At the r²SCAN+rVV10 level, Ti2Te [P63/mmc] (on the lattice of Pt2Te) shows a density of states within about 0.2 eV of the Fermi energy of 0.780 states/eV per atom, a spin polarization ratio near the Fermi energy of -48.91 % and a maximum spin magnetic moment on a single atom of 0.866 μB.
According to r2SCAN, CaAg2In [No. 225] has a density of states within about 0.2 eV of the Fermi energy of 0.411 states/eV per atom, a Drude plasma energy ħω_p averaged over directions of 6.372 eV and a mean ρ0 × λ over crystal directions of 11.57 10⁻¹⁶ Ω m².
At the HISS level, PtGe2 [Pnnm] shows a density of states within about 0.2 eV of the Fermi energy of 0.316 states/eV per atom.
At the PBEsol level, V2Au [No. 12] (-1.6% uniaxial deformation along [001]) shows a density of states within about 0.2 eV of the Fermi energy of 0.994 states/eV per atom, a strain energy of 1.160 meV per atom and an axial stress under uniaxial loading (tensile positive) of -1.560 GPa.
At the PBEsol+SOC level, MnFeNiGa [F-43m] shows a density of states within about 0.2 eV of the Fermi energy of 0.622 states/eV per atom, a maximum spin magnetic moment on a single atom of 2.733 μB and a magnitude of the largest atomic orbital magnetic moment of 0.021 μB.
According to r²SCAN+SOC, tungsten diboride [No. 166] has a density of states within about 0.2 eV of the Fermi energy of 0.290 states/eV per atom.
According to HSE06, ScPtAg2 [No. 123] (under an applied pressure of 10 GPa) has a density of states within about 0.2 eV of the Fermi energy of 0.486 states/eV per atom and an average vF of 5.658 10⁵ m/s.
According to PBEsol, ScRuZn2 [No. 139] (fixed YRuZn2 cell) has a density of states within about 0.2 eV of the Fermi energy of 0.448 states/eV per atom, an average vF of 5.447 10⁵ m/s, a Drude plasma energy ħω_p averaged over directions of 4.761 eV, a basal-plane Drude plasma energy ħω_p of 5.179 eV, a bare c-axis plasma frequency ωp,c of 3.789 eV and a mean ρ0 × λ over crystal directions of 12.54 10⁻¹⁶ Ω m².